Computed values

[r2SCAN] NdHg in Pm-3m: Nd(EF) for Nd = 1.68 per eV per Nd atom
[r²SCAN+D3] hafnium triselenide (HfSe₃) in P2₁/m: ΔEf = -1.18 eV per atom
[r²SCAN+rVV10] BaCr₂Bi₂ in I4/mmm: ΔEf = -0.31 eV per atom
[HSE06] rhenium(IV) chloride (ReCl₄) in C2: calculated energy band gap = 2.35 eV
[r2SCAN] BaCe₂EuO₆ in Pmc2₁: mass density = 6.75 g/cm^3, decomposition energy (negative if stable) = 33 meV per atom, energy of cohesion = 6.36 eV per atom, DOS at EF = 1.06 per eV per atom
[r²SCAN+U] MnThV₂O₈ in I-4m2: minimum of the donor d character at the valence band edge and the acceptor d character at the conduction band edge = 41 %
[PBE] Li₂(HF₂)F in R-3m: mass density = 2.31 g/cm^3, energy of cohesion = 4.02 eV per atom
[HSEsol] K₂SiP₂ in Ibam: calculated min. direct gap = 2.51 eV, mass density = 2.11 g/cm^3
[PBE] CsCr₂Cl₆ in Fd-3m: average volume per atom = 28.3 Å³ per atom
[r²SCAN+rVV10] aluminium orthophosphate-34 in R-3: ΔEf = -2.84 eV per atom; vs observed: AlPO4 (phase not stated): formation enthalpy -1733.8 kJ/mol (single crystal, 298 K)
[r2SCAN] FePd₅H in Cm: ΔEf = -0.08 eV per atom
[a fit to the RPA's screening (on r²SCAN's bands)] ZnAl₂Sb₂Te in Imm2: inverse range of the dielectric screening = 1.14 Å⁻¹
[r²SCAN+U] CoFe₄GaO₈ in R3m: average volume per atom = 10.8 Å³ per atom
[r²SCAN+U] NaFe₂OF₅ in Pmc2₁: mass density = 3.69 g/cm^3
[r²SCAN+D3] clinocervantite (antimony dioxide): calculated energy band gap = 2.90 eV; vs observed: SbO2 (phase not stated): optical gap 2.95 eV (UV spectroscopy)
[r2SCAN] Mn3Fe2Se6 in Pmm2: maximum local magnetic moment = 4.22 Bohr magnetons, Js = 0.00 T, energy advantage of parallel spin alignment over the best alternative arrangement = -286 meV per magnetic atom